DFT results

At the HSE06 hybrid DFT level, LiAl2NbO6 in R3 shows a calculated band gap of 5.15 eV.

At the HSE06 hybrid DFT level, Zn3CdTe4 in Amm2 shows a calculated band gap of 1.93 eV.

At the DFT (PBEsol) level, CdZnSeTe in P3m1 (-4.5% biaxial strain in the (0001) plane) shows a calculated band gap of 0.00 eV.

At the HSE06 hybrid DFT level, Sr2OIBr in Ima2, No. 46 (+0.75% biaxial strain parallel to (100)) shows a calculated band gap of 4.65 eV.